| Compound | Symmetry | Case | Theory | Electron affinity (EA) [eV] |
|---|---|---|---|---|
| ZnCd₂S₂Te | Cm | (010) face, 6.2 Å thick film | HSE | 3.51 |
| GaAuS₂ | Cc | (010) face, 16.8 Å thick film | r²SCAN | 3.98 |
| ZrSn2Se6 | R-3 | sheet, 1 layer | DFT-LDA | 6.03 |
| Pb4CdS5 | I4 | (110) surface, 19.4 Å film | r2SCAN+rVV10+SOC | 3.65 |